Computed values

When gaseous SeF2⁺ (doublet, cation of: selenium difluoride) is calculated with ωB97X-D3(BJ), the central atom–ligand distance d(Se–F) is 1.657 Å and the F–Se–F angle is 98 deg.

We ran PBE0-D3(BJ) on gaseous SeF2 and found that its d(Se-F), centre to ligand is 1.730 Å, its IAO partial charge of the central Se atom is 0.93 e and its net Bader charge on the Se center is 1.21 e.